At the r2SCAN+rVV10//rev-vdW-DF2 level, CH3CCHC(ads) → CH2CCHC(ads) + H(ads) on the Ir(100) surface (remark: not checked against measurements) shows a reaction energy E_rxn, non-interacting separate adsorbates of -0.27 eV.
According to HSE06-D3(BJ)//r2SCAN+rVV10, the reaction O-H* + O-Pd(hfac)* → (O)2Pd* + Hhfac (later ligand exchange; following O-H* + Pd(hfac)2 → O-Pd(hfac)* + Hhfac; the grafted Pd is bonded to one O and one OH of the surface) on amorphous SiO2 with a surface OH density of 4.1 nm⁻² (in-plane supercell area of 1.45 nm²) (remark: not checked against measurements; one patch of a glass that a learned potential made) has a reaction energy to the infinitely separated products, at the most favorable site found of 2.68 eV.
At the r2SCAN+rVV10//rev-vdW-DF2 level, the reaction TiCpNCl3* → TiCpCl3* + N* on N/Ti-terminated TiN(100) (remark: this method puts whole depositions too far uphill; an adsorbed state has a lower form, perhaps behind a barrier) shows a reaction energy E_rxn, non-interacting separate adsorbates of 2.45 eV.
According to r2SCAN+rVV10//rev-vdW-DF2, H2* → 2 H* on cobalt/silicon-terminated CoSi(100) precovered with 8.5 chlorine atoms per square nanometre (in-plane cell area 1.17 nm²) (remark: not checked against measurements; the surface itself rearranges; the slab's lower magnetic state isn't used) has a reaction energy E_rxn, non-interacting separate adsorbates of -0.22 eV.
According to rev-vdW-DF2, the reaction cyclo[CCCHCHCH]* → CCHCHCHC* on Al/Cu-terminated θ-CuAl2(101) (remark: not checked against measurements) has a reaction energy E_rxn, non-interacting separate adsorbates of 0.78 eV.
According to rev-vdW-DF2//r2SCAN+rVV10, the reaction NH2* + N2H4 → NHNH2* + NH3 (surface group's replacement) on amorphous Si2N2O with 1.7 NH2, 3.4 OH and 3.4 NH per nm² (in-plane supercell area of 1.18 nm²) (remark: not checked against measurements; its edge-sharing tetrahedra may be unusually reactive; one patch of a glass that a learned potential made) has an E(separated products) − E(separated reactants) of -0.13 eV, a reaction energy from isolated reactants to adsorbed products (before desorption) of -0.62 eV and a desorption energy of the gaseous byproduct of 0.49 eV.
At the r2SCAN+rVV10 level, the etch step (*Ge)GeF3 + F(g) → *Ge• + GeF4(g) (F• breaking the last Ge-Ge back bond) on (111) surface of germanium with one H atop every top-layer Ge atom (surface area of 1.25 nm² per cell) (remark: not checked against measurements) shows an overall reaction energy at the most favorable site found, separated reactants to separated products of -2.36 eV.
At the optB88-vdW//rev-vdW-DF2 level, the surface reaction Al(CH3)3I* + ZrI3* → Al(CH3)2I* + Zr(CH3)I3* on an Al-terminated (110) slab of D0_23 ZrAl3 (remark: this method puts whole depositions too far uphill; an adsorbate has partly split) shows a reaction energy E_rxn, non-interacting separate adsorbates of -0.58 eV.
At the rev-vdW-DF2 level, the reaction HCOOH* → CHOH* + O* on Rh(211) precovered with 1.7 (Cp) per nm² (1.78 nm² cell) (remark: not checked against measurements; the search may have missed a lower arrangement of the layer) shows a reaction energy E_rxn, non-interacting separate adsorbates of -0.27 eV.
At the r2SCAN+rVV10 level, the reaction SiH2Cl* → SiH2* + Cl* (decomposition of an adsorbed fragment; the group's Cl moves to a surface Ge atom that is three or more bonds from its site, and its Si atom bonds to a surface Ge atom that is two bonds from its site) at the two atoms of one dimer (Ge-SiH2Cl and Ge-Cl) on Ge-terminated Si(001)-(2×1), clean apart from the reaction site, with Ge as the top atomic layer (A = 2.36 nm² per surface cell) (remark: not checked against measurements; the reference surface relaxed to a lower form) shows a ΔE_rxn of 0.37 eV and a ΔE_r to the product at the lowest-energy site found of -0.02 eV.
According to r2SCAN+rVV10, the reaction O-H* + O-Ti(OMe)3* → (O)2Ti(OMe)2* + MeOH (later ligand exchange; following O-H* + Ti(OMe)4 → O-Ti(OMe)3* + MeOH; the grafted Ti is bonded to one O and one OH of the surface) on hydroxylated anatase TiO2(001) surface with a terminal OH density of 4.7 nm⁻² (A = 1.28 nm² per surface cell) (remark: not checked against measurements) has a reaction energy to separated products at the most favourable site found of 0.93 eV.
According to rev-vdW-DF2, the reaction Ni(Me-amd)* → Ni(CH3NC(CH3)NCH2)* + H* on Ni/Si-terminated NiSi(010) (axes b < a < c) (Me-amd: N,N'-dimethylacetamidinate) (remark: this method puts whole depositions too far uphill) has a reaction energy E_rxn, non-interacting separate adsorbates of -0.53 eV.